Calculations on interstitial Li at the P core of the 30° Shockley partial in gallium(III) phosphide (space group F4̄3m) (Burgers vector 1/6⟨112⟩, line along ⟨110⟩, glide plane (111), core structure: glide set, with its core atoms paired along the line, one defect per 15.4 Å of line) with DFT-r2SCAN yield a d_min(Li–X) in bulk, X = any neighboring atom, charge state +1 of 2.39 Å and a net charge on the lithium atom from Löwdin population analysis, for the bulk defect with total charge +1 of 0.77 e.